Computed values

NbSi$_{2}$ (P6$_{2}$22), P interstitial migration, on the way P takes a site of Si and pushes that atom out, in the fastest direction, along [001], under 1 bar of P2, as if the solution stayed dilute and no compound formed by r2SCAN + harmonic transition-state theory (remark: not checked against measurements; one saddle of the network is mostly a move of host atoms, with an assumed prefactor) → log10 P (permeability in atoms/m/s, T = 100 °C) -21.7, log10 P (permeability in atoms/m/s, T = 400 °C) -4.5, log10 P (permeability in atoms/m/s, T = 800 °C) 3.5